Calculated properties

When Tl2HgO2 (R-3m) is calculated with r²SCAN+rVV10, the mean atomic volume is 22 Å^3/atom.

When trigonal BeAl2C2 (P-3m1) is calculated with r2SCAN, the mean atomic volume is 10 Å^3/atom.